{"formula": "Li₂BaSe₂", "sg": "P-3m1", "xc": "r2SCAN meta-GGA", "E_f [eV/atom]": -1.79}
{"formula": "ordered Hf₀.₅Ti₀.₅PdW", "sg": "Imm2", "xc": "HSE06 hybrid DFT", "E_f [eV/atom]": -0.05}
{"formula": "TiRhCuAl", "sg": "F-43m", "xc": "BLYP", "E_f [eV/atom]": -0.65}
{"formula": "CaBi₂S₄", "sg": "R-3m", "xc": "rev-vdW-DF2", "E_f [eV/atom]": -0.99}
{"formula": "TaIr2Ga", "sg": "I4/mmm", "xc": "LAK", "remark": "doubtful: it includes the strain energy of another functional's geometry", "E_f [eV/atom]": -0.71}
{"formula": "ordered Sc₀.₆₂₅Al₀.₃₇₅N", "sg": "Pmmm", "xc": "HSE06 hybrid DFT", "E_f [eV/atom]": -1.68}
{"formula": "LiCrO2", "sg": "Cmcm", "xc": "HSE06 hybrid DFT", "E_f [eV/atom]": -2.30}
{"formula": "Y₂B", "sg": "R-3m", "xc": "PET-OMat-S (machine-learned potential)", "remark": "doubtful: it relaxed to a cell whose proportions differ from the given one's by over 8%", "E_f [eV/atom]": 0.03}